Computed values

Q: What does DFT-PBEsol give for CuAuAgIn [Pmm2]?
A: The atomic volume is 16.6 Å^3/atom.